Computed values

formula; system; functional; remark; result
diamond cubic Si; In_Si–Se_Si, charge 0, spin 1/2, about C3v symmetry, nucleus: Si with 3 Si at 2.34 Å and 1 Se at 2.48 Å, with the most spin, mean of 3 alike; r2SCAN on HSE06 geometries; probably depends on the cell's size; net spin within the atom's Voronoi cell 0.123 electrons
SiO2(101) (α-cristobalite, single SiOH: 4.9 nm⁻²); "O atom (in H5O3Si2; bonded to 2 O) of the adsorbed product of the step O-SiH2(SiH3)* + O3 → O-SiH(SiH3)(OOOH)* (earlier: Si3H8 binds at O-H and loses SiH3 as SiH4), surface coverage 0.61 nm⁻²"; PBEsol ΔSCF on r2SCAN+rVV10 geometries; "not checked against measurements; the product may have lower forms; less sure, as electrons probably drifted into a level that the hole pulls down"; O 1s CLS vs. O bonded to 2 O in gas-phase O3 -6.84 eV
amorphous indium gallium zinc oxide with an atomic ratio of In:Ga:Zn = 4:1:1; "In atom (with a share of the trapped electrons; neighbours O at 2.05, 2.18 and 2.24 Å; nearest metal In at 2.69 Å; 2.12 Å from the defect) at an O vacancy holding one H (charge -1; as H on metal; the missing O was bonded to 4 In; nearest metals In at 1.8 Å, In at 2.1 Å, In at 2.5 Å, In at 2.5 Å and Ga at 3.4 Å)"; r²SCAN; "not checked against measurements; a learned potential made the glass; it may ionize in a larger cell; metals trap two of the electrons, and in HSE06 such forms are almost never as stable as charge +1; without the cell's charged background, about 0.2 eV higher per unit of positive charge; with the core hole its sign may differ"; "initial-state ΔBE(In 1s) vs. the In mean in the defect-free film 0.33 eV; initial-state In 1s core-level binding energy shift relative to the same atom in the defect-free structure 0.13 eV"
a free-standing (100) film of 8 cation layers cut from rock salt (Fm-3m) ZnO; 2×2 cell, with 4 H2O taken up on each face per 36 Å² cell; LDA on r2SCAN+rVV10 geometries; "not checked against measurements; sensitive to the arrangement of H"; absolute vacuum-level difference between the two surfaces 0.01 eV
reaction CuH* → Cu* + H* on Al/Cu-terminated η2-CuAl(001) (axes b < c < a); -; optB88-vdW//rev-vdW-DF2; the same calculation in rev-vdW-DF2 missed its lab check; activation energy from the adsorbed reactant 1.02 eV
amorphous In-Ga oxide (In:Ga = 1:1); "Ga atom (bonded to 5 O; 3.38 Å from the defect) at interstitial H (charge -1; as H on metal; nearest metals Ga at 1.5 Å, In at 2.3 Å, Ga at 3.2 Å, In at 3.3 Å and Ga at 3.3 Å)"; LAK on r2SCAN geometries; "such values missed their lab check; a learned potential made the glass; usually not the lowest form at this charge; the sign means little, as η is near 1"; ⁷¹Ga C_Q -15.0 MHz
P on W's site in amorphous Ta40W35Si25; mean over sites; RPBE on r2SCAN geometries; "not checked against measurements; a learned potential made the glass; only 2 sites gave a value; sites were chosen for an easy hop of the host's atom"; E_m into a neighbouring V_W 0.77 eV
amorphous Al3O3N; one Ne atom, at one cell's bottleneck, centred 1.84 Å from the nearest atom of the undisturbed glass, closest contact Ne to Al 2.04 Å, at the transition state; r2SCAN+rVV10; "a learned potential made the glass; bonds of the glass change; what the saddle joins is unconfirmed; the barrier is only a lower bound for its path"; "neon partial charge from Bader analysis -0.08 e; maximum atomic displacement of the glass 1.43 Å; strain energy of the glass network 1.25 eV; host distortion energy retained after the gas is removed 0.69 eV"